DFT results

At the r²SCAN level, MoTaZr2 (space group P4mm, no. 99) shows a DOS at EF with SOC of 1.18 per eV per atom. According to r²SCAN, GaAgPd2Sc4 (space group R-3m, no. 166) has a Sc–Pd nearest-neighbor distance of 2.84 Å, a Sc–Ga nearest-neighbor distance of 2.88 Å and a Sc–Ag nearest-neighbor distance of 2.90 Å.